Simulation summary

oxygen vacancy in TiN(001)/a-ZrO$_{2}$/TiN(001) stack with 5.2 extra O atoms per nm², in amorphous ZrO$_{2}$, 9.6 Å from the outermost electrode layer at interface 2, site with 3 Zr nearest neighbours, areal density 8.6×10¹³ cm⁻² | DFT (r2SCAN) (remark: one site in one model; only metastable here) | defect charge state q at the Fermi level of the electrode: 1 e | ΔN$_{Bader}$ of the electrode due to the defect (positive for electrons gained): 0.32 | minimum Zr-Zr distance across the vacant site: 3.45 angstrom
an O vacancy in a stack of amorphous HfO2 between TiN(001) electrodes with 5.2 more O per nm², 5.6 Å from the electrode's outer plane at interface 2, in the amorphous HfO2, at a site bonded to 3 Hf, 8.6×10¹³ per cm² | LAK (remark: one site in one model; the defect moves or rebonds away from this site; includes another atom's leaving its site) | defect charge state q at the Fermi level of the electrode: 2 e | ΔN$_{Bader}$ of the electrode due to the defect (positive for electrons gained): 0.64